Calculated properties

With r2SCAN, we obtain for the (010) facet of CdZnSSe (Pm, #6) (18.1 Å film) a surface energy per unit area of 0.34 J/m2.

Calculations on a neutral H interstitial (H_i) in HfZrAs2S2 (C2, #5) (30-atom cell, from the pure elements) with HSE06 (remark: doubtful: it includes the strain energy of another functional's geometry) yield an E_form of 0.67 eV.

Calculations on the (100) facet of bismuth trifluoride (Cmcm, #63) (9.5 Å film) with HSE06 yield a surface energy per unit area of 0.41 J/m2.

With PBEsol, we obtain for Mo substituting for Mn (Mo_Mn) in ZrMnGe2 (P4/nmm, #129) (1 in 8) a ΔE_sub of 0.44 eV.

Calculations on a neutral Cl vacancy (V_Cl) (next to 1 Yb) in Cs2YbCl4 (I4/mmm, #139) (35-atom cell) with PBEsol yield a total spin magnetic moment of the cell of 1 μB and a maximum local spin moment of 0.026 μB.

With MACE-MPA-0 (machine-learned potential), we obtain for Cd8SeS3Te4 (Pm, #6) a Voigt–Reuss–Hill shear modulus of 13.23 GPa, a Hill-averaged Young's modulus of 35.64 GPa, a maximum zone-centre phonon frequency ω_max of the modelled cell of 252.0 cm⁻¹, a ΔE_mix vs. R3m Cd2SeTe and R3m Cd2STe of -0.647 meV/atom, a ν (Hill average) of 0.347 and a vL (polycrystal) of 3.312 km s⁻¹.

With PBEsol, we obtain for the (001) surface of Ti3CuGa3 (C2/m) (13.4 Å film) a surface energy per unit area of 1.90 J/m2.

With r2SCAN, we obtain for PbCd3SeS3 (Cm, #8) a direction-averaged hole mass mh (harmonic mean) of 0.878 mₑ, a Voigt–Reuss–Hill shear modulus of 12.12 GPa, a Hill-averaged Young's modulus of 32.87 GPa, a ΔE_mix vs. Cm PbCd3S4 and Cm PbCd3Se4 of -0.488 meV/atom, a ν (Hill average) of 0.357 and a vL (polycrystal) of 3.136 km s⁻¹.

With r2SCAN, we obtain for a freestanding sheet of MnCoO4 (C2/m, #12) (1 layer) a conduction band minimum below the vacuum level of 7.72 eV.

Calculations on substitutional Rh (Rh_Sn) in gray tin (tin) (1 in 32) with r2SCAN yield a density of states within about 0.4 eV of the Fermi energy of 0.218 states/eV per atom.

Calculations on a sheet of ZrSe2I2 (C2/m) (3 layers) with HSE06+D3 yield a calculated band gap Eg of 2.08 eV.

Calculations on Re substituting for Ti (Re_Ti) in 1T-titanium diselenide (P-3m1, #164) (11.1% Re) with rVV10 yield an a of 3.541 Å, a c of 6.136 Å, an average distance from the impurity site to the 6 nearest atoms of 2.584 Å and a relative variation of the volume per atom of -1.042 %.

Calculations on WAlO4 (Cmmm, #65) with v2-sregTM yield a density of states within about 0.4 eV of the Fermi energy of 0.184 states/eV per atom.

With PBEsol+DMFT, we obtain for Fe2Pt5Ni3 (P4/mmm, #123) a largest long-lived d-shell local moment in the paramagnetic state of 2.686 μB and a largest instantaneous d-shell magnetic moment of 2.894 μB.

With r2SCAN, we obtain for a neutral Ge vacancy (V_Ge) in HfCoGe (P4/nmm, #129) (24-atom cell) a density of states within about 0.4 eV of the Fermi energy of 0.604 states/eV per atom.

Calculations on SnGe4Si (I-4m2, #119) with PBEsol yield an elastic stiffness coefficient c44 of 48.95 GPa, a ν (Hill average) of 0.246, a calculated Vickers hardness (empirical relation) of 5.994 GPa, a vL (polycrystal) of 4.851 km s⁻¹, a polycrystalline shear wave velocity of 2.816 km s⁻¹ and an elastic Debye temperature θD of 321.7 K.

With r2SCAN, we obtain for the (10-10) surface of Ti3Co2Ga3 (P-62m) (22.8 Å film) a workfunction of 4.07 eV.

Calculations on Bi substituting for Mn (Bi_Mn) in L12 MnPt3 (1 in 8) with PBEsol (remark: doubtful) yield a ΔE_sub of 1.56 eV.

With PBEsol, we obtain for Cd substituting for Al (Cd_Al) (12-fold site) in YRhAl5 (P4/mmm, #123) (2.5% Cd) (remark: doubtful: the k-mesh, or the interpolation on it, may be too coarse) a density of states within about 0.4 eV of the Fermi energy of 0.263 states/eV per atom.

With r2SCAN, we obtain for a neutral H vacancy (V_H) in BaHBr2 (P2/m, #10) (32-atom cell, from the pure elements) an E_form of 2.12 eV.

With PET-OMat-S (machine-learned potential), we obtain for the (010) facet of InAl2P2As (Cm, #8) (4.0 Å film) a surface energy per unit area of 0.58 J/m2.

With LDA, we obtain for a neutral W vacancy (4-fold site) in W2V2S5Te3 (Pm) (24-atom cell, from the pure elements) (remark: doubtful: it includes the strain energy of another functional's geometry) an E_form of 3.60 eV.

With PBEsol, we obtain for the (100) facet of SrLa7 (Immm, #71) (9.2 Å film) a density of states within about 0.2 eV of the Fermi energy of 1.724 states/eV per atom.

With PBEsol, we obtain for a neutral Pt-on-Rh antisite defect (Pt_Rh) (next to 3 Ga, 1 Pt and 8 Rh) in Rh6PtGa (C2/m, #12) (32-atom cell) a density of states within about 0.4 eV of the Fermi energy of 1.218 states/eV per atom.

With HISS, we obtain for the (100) facet of ordered Hf0.4Zr0.6C (C2/m, #12) (4.7 Å film) (remark: doubtful: it includes the strain energy of another functional's geometry) a surface energy per unit area of 4.52 J/m2.

With optPBE-vdW, we obtain for a neutral In-on-P antisite defect (In_P) (site 2 of 3) in InGa6P3Sb4 (Cm, #8) (42-atom cell, from the pure elements) (remark: doubtful: it includes the strain energy of another functional's geometry) an E_form of 1.84 eV.

Calculations on Ga substituting for Mo (Ga_Mo) in MoVSe2Te2 (P3m1, #156) (1 in 4) with r2SCAN+rVV10 (remark: doubtful) yield a density of states within about 0.4 eV of the Fermi energy of 0.355 states/eV per atom, a spin polarization around the Fermi energy of 20.72 %, a total spin magnetic moment of the cell of 4.967 μB and a maximum local spin moment of 1.218 μB.

With LDA, we obtain for the (0001) facet of Mg4IrCu2 (R-3m, #166) (14.1 Å film) (remark: doubtful: it includes the strain energy of another functional's geometry) a surface energy per unit area of 0.96 J/m2.

With HISS+SOC, we obtain for a neutral Na-on-Tl antisite defect (Na_Tl) in Na2TlAs (P2_1/m, #11) (32-atom cell) a calculated max. energy gap near EF of 0.798 eV and a calculated E_LUMO − E_HOMO of 0.798 eV.

Calculations on a neutral Nb vacancy (V_Nb) (next to 3 Al, 12 Fe and 1 Ta) in TaNb2Fe8Al (P3m1, #156) (36-atom cell, from the pure elements) with PET-OMat-S (machine-learned potential) yield an E_form of 3.18 eV.

With PBEsol, we obtain for V5CrPd2 (P-4m2) a cell volume per atom of 13.2 Å3/atom.

With HSE06, we obtain for the (11-20) facet of Co2PtTe6 (P-31m, #162) (6.7 Å film) a calculated band gap Eg of 0.00 eV.